Simulation summary

Crystal  Space group  Method  Average surface energy of the equilibrium crystal shape [J/m^2]  Surface area fraction of the dominant form on the equilibrium crystal shape [%]  Flatness of the minimum-surface-energy crystal shape  Elongation of the equilibrium morphology  Particle sphericity from the Wulff construction  Formation energy ΔE_f for a 5 nm crystallite [eV per atom]
tetragonal Cs₂Ca₆Ag₂SnSb₃  P4mm  r2SCAN+rVV10  0.38  60  3.31  1  0.73  -0.689